{"formula": "PdPt2CoNi", "sg": "P4mm", "xc": "EAM (force field)", "volume [Å³/atom]": 13}
{"formula": "Zr4NiSi4", "sg": "C2/m", "case": "neutral Si vacancy (10-fold site), 27-atom cell, from the pure elements", "xc": "MACE-MPA-0 (machine-learned potential)", "ΔEf [eV]": 3.0}
{"formula": "Fe₂PtPdNi₂ intermetallic", "sg": "No. 123", "case": "(110) surface plane, t_film = 5.6 Å", "xc": "HSE06", "near-Fermi-level density of states (DOS, window half-width ≈ 0.2 eV) [states/eV per atom]": 0.298, "largest atomic spin magnetic moment [Bohr magnetons]": 3.470}
{"formula": "Al₃GaPSb₃", "sg": "No. 6", "xc": "r²SCAN", "mixing energy relative to Ga₄PSb₃ and Al₄PSb₃ in the R3m structure [meV atom⁻¹]": 15.92}
{"formula": "Na₂LiBa₃SbBi₂", "sg": "No. 38", "xc": "vdW-DF-cx", "mixing energy relative to Na₃Ba₃SbBi₂ and Li₃Ba₃SbBi₂ in the P6̄2m structure [meV atom⁻¹]": -1.854}
{"formula": "zinc gallium oxide (ZnGa₂O₄)", "sg": "No. 74", "case": "aluminum substituting for zinc, 1/4 substitution", "xc": "r²SCAN+rVV10", "theoretical largest energy gap near the Fermi level [eV]": 1.921, "theoretical energy separation between the highest filled and lowest empty states [eV]": 0.000}
{"formula": "GeSb2Se2Te2", "sg": "Cm", "case": "Bi substituting for Te (next to 3 Ge and 3 Sb), 1 in 12", "xc": "r²SCAN+rVV10", "theoretical energy separation between the highest filled and lowest empty states [eV]": 0.000}
{"formula": "barium calcium nickel germanide (BaCaNi₄Ge₂)", "sg": "No. 187", "xc": "HSE06", "near-Fermi-level density of states (DOS, window half-width ≈ 0.2 eV) [states/eV per atom]": 0.501}
{"formula": "Ag₃Cu₄ intermetallic", "sg": "No. 8", "case": "(010) surface plane, t_film = 5.5 Å", "xc": "r²SCAN", "near-Fermi-level density of states (DOS, window half-width ≈ 0.2 eV) [states/eV per atom]": 0.377}
{"formula": "calcium magnesium arsenide (CaMg₅As₄)", "sg": "No. 164", "xc": "rev-vdW-DF2", "remark": "doubtful: it includes the strain energy of another functional's geometry", "ΔEf [eV/atom]": -0.8}
{"formula": "lanthanum bismuth aluminum oxide (LaBi₂AlO₆)", "sg": "No. 146", "xc": "B3LYP", "theoretical largest energy gap near the Fermi level [eV]": 4.382, "theoretical energy separation between the highest filled and lowest empty states [eV]": 4.382}
{"formula": "Rb₂K₂OBr₂", "sg": "No. 139", "case": "(001) surface plane, t_film = 8.6 Å", "xc": "LDA", "theoretical band-gap energy [eV]": 1.4}
{"formula": "lanthanum rhodium germanide (LaRhGe)", "sg": "No. 12", "xc": "PET-MAD-S 1.6 (machine-learned potential)", "volume [Å³/atom]": 22}
{"formula": "Ta₂Mo intermetallic", "sg": "No. 164", "xc": "r²SCAN", "volume [Å³/atom]": 17}
{"formula": "AlB₂As₃", "sg": "No. 156", "case": "silicon substituting for arsenic (next to 3 Al and 1 B), 1/27 substitution", "xc": "r²SCAN+D4", "remark": "doubtful", "net spin magnetization integrated over the cell [Bohr magnetons]": 0.334, "largest atomic spin magnetic moment [Bohr magnetons]": 0.032}
{"formula": "BaAgZn₂ intermetallic", "sg": "No. 166", "xc": "r²SCAN", "ΔEf [eV/atom]": -0.2}